Crystal, Case, Theory, Remark, E_vac − E_CBM(bulk) at the face with the lower vacuum level [eV]
a free-standing (101) film of 5 cation layers cut from tetragonal (P42/nmc) Hf0.5Zr0.5O2, "indexed on a 3.6 × 3.6 × 5.2 Å cell, Hf and Zr in alternate planes, with 3 H2O taken up on each face per 45 Å² cell", one-shot HSE06 on r2SCAN+rVV10 orbitals and geometries, not checked against measurements; it may have no barrier to the lower form; sensitive to the arrangement of H; only metastable; the k-mesh can miss a band edge, 1.11